Simulation summary

Formula, System, Theory, Remark, Result
CH3CH2I(ads) → CH2CH2I(ads) + H(ads) on MeCp-covered Ru(0001) (1.9 MeCp/nm²), 1.59 nm² cell, optB88-vdW//rev-vdW-DF2, the same calculation in rev-vdW-DF2 missed its lab check on clean surfaces' barriers; any barrier to entering the layer is left out; the saddle is mainly another motion than the bond's breaking; further bonds break past the saddle; the top lies below the separated reactants or products, "Ea,app (from the gas-phase reactant) -1.17 eV"
dissociation of SiBr3I* into SiBr2I* and Br* on the Si-terminated HfSi(210) surface (lattice parameters b < c < a), -, rev-vdW-DF2, "this method missed its lab check; a lower path, on which other bonds change too, may exist; the barrier may be too low, as DFT didn't follow the whole path; it probably has a faster way to split", "Ea,app (from the gas-phase reactant) -2.31 eV"
cleavage of Al(C2H5)3* into Al(C2H5)2* and C2H5* on the aluminum-terminated (001) face of theta-CuAl2 already bearing 6.2 adsorbed C2H5 per square nanometer, 1.46 nm² cell, rev-vdW-DF2, "this method missed its lab check on clean surfaces' barriers; the layer has a lower arrangement that the search missed; the surface itself rearranges; the layer rearranges into a higher form than its reference, and a lower one may exist", "Ea,app (from the gas-phase reactant) 1.63 eV"
reaction TiCpCl3* → TiCpCl2* + Cl* on Al-terminated γ-TiAl(110) precovered with 7.3 CH3 per nm², 1.37 nm² cell, rev-vdW-DF2, this method missed its lab check on clean surfaces' barriers; the surface itself rearranges; counts from the reactant's rearranged layer; any barrier to entering the layer is left out, "Ea,app (from the gas-phase reactant) 0.22 eV"
"WCl5* → WCl4* + Cl* on H-precovered, Si-terminated tetragonal WSi2(112) (7.2 H/nm²)", 1.24 nm² cell, RPBE//rev-vdW-DF2, "the surface itself rearranges; the layer rearranges into a higher form than its reference, and a lower one may exist", "Ea,app (from the gas-phase reactant) 0.60 eV; ETS(covered) − ETS(clean), both relative to the gas phase 1.95 eV"
Ti(CH3)Cl3* → Ti(CH2)Cl3* + H* step on Al-terminated Al3Ti(110) at a C2H5 precoverage of 5.7 nm⁻², 1.4 nm² cell, RPBE//rev-vdW-DF2, "the layer rearranges into a higher form than its reference, and a lower one may exist; a lower path may have been missed", "Ea,app (from the gas-phase reactant) 3.61 eV"
"Si3H8* → SiH3SiHSiH3* + H* on Br-precovered, Si-terminated tetragonal MoSi2(112) (6.5 Br/nm²)", 1.24 nm² cell, rev-vdW-DF2, "this method missed its lab check on clean surfaces' barriers; the layer has a lower arrangement that the search missed; the surface itself rearranges; the layer rearranges into a higher form than its reference, and a lower one may exist", "Ea,app (from the gas-phase reactant) 0.81 eV; ETS(covered) − ETS(clean), both relative to the gas phase 0.98 eV"
reaction SiH3CH3* → CH3* + SiH3* on Ru/Si-terminated CsCl-type RuSi(110) precovered with 8.2 CH3 per nm², 0.97 nm² cell, rev-vdW-DF2, "this method missed its lab check on clean surfaces' barriers; the saddle has no imaginary mode on a rigid slab; the surface itself rearranges; the layer rearranges into a higher form than its reference, and a lower one may exist; the saddle is mainly another motion than the bond's breaking", "Ea,app (from the gas-phase reactant) 1.89 eV; ETS(covered) − ETS(clean), both relative to the gas phase 2.15 eV"
CH3OH* → CH2OH* + H* on Cp-precovered Mo(321) (2.4 Cp/nm²), 1.67 nm² cell, r²SCAN+rVV10//rev-vdW-DF2, the same calculation in rev-vdW-DF2 missed its lab check on clean surfaces' barriers; the layer has a lower arrangement that the search missed; any barrier to entering the layer is left out, "Ea,app (from the gas-phase reactant) 0.02 eV"
dissociation of adsorbed HCOOH to adsorbed HCOO and H on Rh(111) with 1.9 preadsorbed acetylacetonate ligands per nm², "1.57 nm² cell, acac: acetylacetonate", r²SCAN+rVV10//rev-vdW-DF2, the same calculation in rev-vdW-DF2 missed its lab check on clean surfaces' barriers; any barrier to entering the layer is left out; the slab's lower magnetic state isn't used, "Ea,app (from the gas-phase reactant) -0.74 eV"
reaction Sc(N(CH3)2)3* → Sc(N(CH3)2)2* + N(CH3)2* on Al/Sc-terminated Al3Sc(111) precovered with 3.4 N(CH3)2 per nm², 2.03 nm² cell, rev-vdW-DF2, "this method missed its lab check on clean surfaces' barriers; the layer rearranges into a higher form than its reference, and a lower one may exist", "Ea,app (from the gas-phase reactant) -0.14 eV; ETS(covered) − ETS(clean), both relative to the gas phase 1.87 eV"
cleavage of SiH2Cl2* into SiH2Cl* and Cl* on the (111) face of Ni/Si-terminated NiSi predosed with 1.9 Me-amd per square nanometre, "1.54 nm² cell, Me-amd: N,N'-dimethylacetamidinate", r²SCAN+rVV10//rev-vdW-DF2, the same calculation in rev-vdW-DF2 missed its lab check on clean surfaces' barriers; the search may have missed a lower arrangement of the layer; getting through the layer probably has a higher barrier; an earlier saddle may be higher; the top lies below the separated reactants or products, "Ea,app (from the gas-phase reactant) -0.68 eV"
the reaction Si2Cl6* → 2 SiCl3* on Si-terminated TaSi2(10-12) precovered with 17.7 Ta per nm², 1.53 nm² cell, optB88-vdW//rev-vdW-DF2, "the same calculation in rev-vdW-DF2 missed its lab check on clean surfaces' barriers; the layer has a lower arrangement that the search missed; only an estimate, as no saddle converged; a reactant or product has no intact minimum", "Ea,app (from the gas-phase reactant) -1.91 eV"
reaction CH4* → CH3* + H* on Si-terminated MnP-type RhSi(011) (axes b < a < c) precovered with 8.8 CH3 per nm², 1.58 nm² cell, optB88-vdW//rev-vdW-DF2, "the same calculation in rev-vdW-DF2 missed its lab check on clean surfaces' barriers; the layer has a lower arrangement that the search missed; the barrier may be too high, as the path starts above the reactants' lowest state; counts from the reactant's rearranged layer; the top may be too high, as its layer is in a higher form than the reactant's; the search may have missed a lower arrangement of the layer; the barrier may be too low, as DFT didn't follow the whole path", "Ea,app (from the gas-phase reactant) 1.89 eV; ETS(covered) − ETS(clean), both relative to the gas phase 0.82 eV"
conversion of Ir(acac)(CO)2* to co-adsorbed Ir(CO)2* and acac* on Ir(211) covered beforehand with 6.6 CH3 per nm², "1.82 nm² cell, acac: acetylacetonate", RPBE//rev-vdW-DF2, -, "Ea,app (from the gas-phase reactant) 2.44 eV; ETS(covered) − ETS(clean), both relative to the gas phase 4.49 eV"
the reaction AlH(CH3)2* → Al(CH3)2* + H* on Al-terminated RuAl(100) precovered with 22.3 Ru per nm², 1.07 nm² cell, r²SCAN+rVV10//rev-vdW-DF2, the same calculation in rev-vdW-DF2 missed its lab check on clean surfaces' barriers; the layer has a lower arrangement that the search missed; the program warned about an electronic state; the layer is metastable, "Ea,app (from the gas-phase reactant) -4.52 eV; ETS(covered) − ETS(clean), both relative to the gas phase -3.56 eV"
elementary step Co(CO)4* → Co(CO)3* + CO* over the Co/Si termination of CoSi(100) after deposition of 20.5 Co atoms per nm², 1.17 nm² cell, rev-vdW-DF2, this method missed its lab check on clean surfaces' barriers, "Ea,app (from the gas-phase reactant) -4.53 eV"
SiCl4(ads) → SiCl3(ads) + Cl(ads) on Si-terminated NiSi2(111) at an Cl precoverage of 8.7 nm⁻², 1.15 nm² cell, optB88-vdW//rev-vdW-DF2, "the same calculation in rev-vdW-DF2 missed its lab check on clean surfaces' barriers; the barrier may be too high, as the path starts above the reactants' lowest state; the surface itself rearranges; the layer rearranges into a higher form than its reference, and a lower one may exist; the barrier may be too low, as DFT didn't follow the whole path", "Ea,app (from the gas-phase reactant) 2.43 eV"
H loss from CoH(PF3)4* to give Co(PF3)4* and H* on the Si-terminated (111) facet of CoSi2 already carrying 6.1 Co adatoms per nm², 1.49 nm² cell, rev-vdW-DF2, "this method missed its lab check on clean surfaces' barriers; the barrier may be far too high, as the path may not begin at the reactant's lowest pose; the program warned about an electronic state; only an estimate, as no saddle converged", "Ea,app (from the gas-phase reactant) -0.71 eV"
the reaction NiCp(NO)* → Ni(cyclo[CCHCHCHCH])(NO)* + H* on Ni-terminated δ-Ni2Si(100) (axes b < a < c) precovered with 13.4 Si per nm², 1.05 nm² cell, rev-vdW-DF2, this method missed its lab check on clean surfaces' barriers; the surface itself rearranges, "Ea,app (from the gas-phase reactant) -1.00 eV"
H loss from SiH4* to give SiH3* and H* on the Si-terminated (10-12) facet of NbSi2 already carrying 5.2 I adatoms per nm², 1.53 nm² cell, RPBE//rev-vdW-DF2, "the surface itself rearranges; the layer rearranges into a higher form than its reference, and a lower one may exist", "Ea,app (from the gas-phase reactant) 0.53 eV; ETS(covered) − ETS(clean), both relative to the gas phase 0.71 eV"
the reaction MoF5* → MoF4* + F* on Si-terminated Mo3Si(110) precovered with 14.8 H per nm², 1.35 nm² cell, r²SCAN+rVV10//rev-vdW-DF2, "the same calculation in rev-vdW-DF2 missed its lab check on clean surfaces' barriers; the layer rearranges into a higher form than its reference, and a lower one may exist; further bonds break past the saddle", "Ea,app (from the gas-phase reactant) -2.75 eV; ETS(covered) − ETS(clean), both relative to the gas phase 0.15 eV"
adsorbed HI splitting into H* and I* on the Al/Co-terminated CoAl (110) facet precovered with 3.3 I per nm², 0.91 nm² cell, rev-vdW-DF2, this method missed its lab check on clean surfaces' barriers; any barrier to entering the layer is left out; the saddle is mainly another motion than the bond's breaking, "Ea,app (from the gas-phase reactant) -0.78 eV"
reaction Al(EtCp)Cl2* → AlCl2* + (EtCp)* on Al-terminated NiAl(100), -, RPBE//rev-vdW-DF2, -, "Ea,app (from the gas-phase reactant) -1.59 eV"
hydrogen transfer to the surface (SiH2I2* → SiHI2* + H*) on Si-terminated C54-TiSi2(111) with an initial Br adatom density of 8.8 nm⁻², 1.36 nm² cell, optB88-vdW//rev-vdW-DF2, "the same calculation in rev-vdW-DF2 missed its lab check on clean surfaces' barriers; the layer has a lower arrangement that the search missed; the barrier may be too high, as the path starts above the reactants' lowest state; the surface itself rearranges; counts from the reactant's rearranged layer; the top may be too high, as its layer is in a higher form than the reactant's; the search may have missed a lower arrangement of the layer; may include a further rebuilding of the surface; the layer is metastable", "Ea,app (from the gas-phase reactant) 1.57 eV"
reaction AlH3(N(CH3)3)* → AlH3* + N(CH3)3* on Al-terminated Al3Ta(110) precovered with 7.2 Br per nm², 1.4 nm² cell, r²SCAN+rVV10//rev-vdW-DF2, the same calculation in rev-vdW-DF2 missed its lab check on clean surfaces' barriers; the layer has a lower arrangement that the search missed; the surface itself rearranges; may include a further rebuilding of the surface; the saddle is mainly another motion than the bond's breaking, "Ea,app (from the gas-phase reactant) -0.51 eV"